DFT results

mono-H-terminated Si(111), one H per top-layer Si, etch step (*Si)SiF3 + HF(g) + NH3(g) → *SiH + NH3(g) + SiF4(g) (HF breaking the last Si-Si back bond, with NH3 as the proton's relay; once the site has reacted with 2 HF), surface unit cell of 1.15 nm²; transition-state theory on HSE06-D3(BJ)//r2SCAN+rVV10 (remark: r2SCAN+rVV10 missed its lab check on barriers); log10 of the first-order rate constant in s⁻¹ for reaction of the adsorbed reactant at 25 °C 1.9; log10 of the first-order rate constant in s⁻¹ for reaction of the adsorbed reactant at 250 °C 5.5; log10 of the first-order rate constant in s⁻¹ for reaction of the adsorbed reactant at 600 °C 7.3
hydroxylated α-cristobalite SiO₂(101) with 4.9 single silanols per nm², reaction B-O-H* + Hf(NMe2)4 → B-O-Hf(NMe2)3* + HNMe2 (next cycle's ligand exchange; following O-H* + BCl3 → O-BCl2* + HCl and then O-BCl2* + H2O → O-BCl(OH)* + HCl and then O-BCl(OH)* + H2O → O-B(OH)2* + HCl; the grafted B is bonded to one O of the surface), surface cell area 1.63 nm²; transition-state theory on rev-vdW-DF2//r2SCAN+rVV10 (remark: r2SCAN+rVV10 missed its lab check on barriers; a lower path may exist; the products lie above the transition state); log₁₀ of the first-order rate constant for reaction from the adsorbed state, in s⁻¹, at 100 °C 7.0; log₁₀ of the first-order rate constant for reaction from the adsorbed state, in s⁻¹, at 200 °C 8.2; log₁₀ of the first-order rate constant for reaction from the adsorbed state, in s⁻¹, at 300 °C 8.9; log₁₀ of the first-order rate constant for reaction from the adsorbed state, in s⁻¹, at 400 °C 9.5
otherwise H-covered Si(001)-2×1, with its top three layers of Ge, reaction Cl* + H* → HCl(g) (recombinative desorption) with one atom from each of two neighbouring top atoms that aren't dimerised (GeH-Cl and GeH-H), surface cell area 2.36 nm²; transition-state theory on RPBE//r2SCAN+rVV10 (remark: r2SCAN+rVV10 missed its lab check on barriers; a lower path may exist); log10(k/s⁻¹) at 400 °C 1.7; log10(k/s⁻¹) at 600 °C 4.4; log10(k/s⁻¹) at 800 °C 6.1; log10(k/s⁻¹) at 1000 °C 7.2
H-saturated Ge(100)-(2×1) dimer surface, one H per dimer atom, reaction Ge-H* + MoO2Cl2 → Ge-Cl* + MoHO2Cl (ligand's swap with surface hydrogen), surface cell area 1.28 nm²; transition-state theory on HSE06-D3(BJ)//r2SCAN+rVV10 with a ωB97M-V cluster correction (remark: not checked against measurements; the products lie above the transition state); log₁₀ of the first-order rate constant for reaction from the adsorbed state, in s⁻¹, at 300 °C 4.2; log₁₀ of the first-order rate constant for reaction from the adsorbed state, in s⁻¹, at 400 °C 5.4